First-principles data

orthorhombic Mn₂MoO₆ (Pbcn, No. 60) by r²SCAN -> elastic shear modulus 58 GPa, Young modulus 152 GPa
monoclinic NaCaY₂Mn₂Zr₂O₁₂ (Cc, No. 9) by r²SCAN -> elastic shear modulus 74 GPa, Young modulus 195 GPa
trigonal MgZr₂CN₂ (P-3m1, No. 164) by r²SCAN -> elastic shear modulus 141 GPa, Young modulus 343 GPa
cubic AgSbS₂ (Fd-3m, No. 227) by r²SCAN -> elastic shear modulus 21 GPa, Young modulus 57 GPa